Computed values

Calculations on CTe₂ in Pbcn, #60 (under biaxial strain of -0.8% in the (001) plane) with DFT-LDA yield a hole effective mass (harmonic mean over directions) of 0.457 m0.